Calculated properties

[PBE] (112̄0) YSeH surface [P6̄m2], t_film = 7.6 Å (remark: doubtful: it includes the strain energy of another functional's geometry): surface energy = 1.0 J/m2
[r2SCAN] Si₅GeN₈ [Cc], B_Si (site 2 of 5), site fraction 1/10: lattice constant a = 7.759 Å, lattice constant b = 13.45 Å, lattice constant c = 5.632 Å, mean distance from the doped site to its 4 nearest neighbours = 1.597 Å, change in volume per atom = -2.208 %
[B3LYP] Cs2HfI6 [Fm-3m], neutral Cs vacancy, 36-atom cell: largest spin moment on one atom = 0.032 μB
[PW91] (101̄0) RuNi surface [R3̄m], t_film = 3.8 Å: work function = 4.5 eV
[PET-OMAD-S (machine-learned potential)] CdHgZnTe₃ [Imm2], V_Cd×, relative to the pure elements, supercell of 30 atoms: formation energy = 2.0 eV
[PBE0] Mn₂VPO₇ [Cm]: magnetic moment = 0.9 μB/atom
[PBE+D4] (112̄0) rhombohedral perovskite BiAlO₃ surface, t_film = 8.0 Å (remark: doubtful: it includes the strain energy of another functional's geometry): surface energy = 1.6 J/m2
[PBE] (112̄0) SrCdAlSi₂ surface [P3m1], t_film = 6.5 Å: work function = 3.7 eV